Crystal & System & Theory & Remark & Calculated mean energy of the lowest majority-spin impurity band in the gap above the valence band edge [eV] & Calculated onset of the lowest majority-spin impurity band in the gap relative to E$_{VBM}$ [eV] & Calculated upper band edge of the lowest majority-channel dopant band within the bandgap, referenced to the VBM [eV] & Occupancy of the lowest majority-spin impurity band in the band gap [%] & Thallium share of the lowest majority-spin impurity-derived band in the band gap [%] & Share on Tl's neighbours of the lowest majority-spin impurity band in the gap [%] \\
\hline
diamond (Fd-3m) with 1.56% of the C atoms replaced by Tl (2.8×10²¹ cm⁻³) & periodic neutral impurities, r2SCAN lattice of the undoped host, spin-orbit coupling neglected & TASK on r²SCAN geometries & not checked against measurements; the valence band edge is ill-defined & 0.27 & -0.01 & 1.16 & 100 & 27 & 38 \\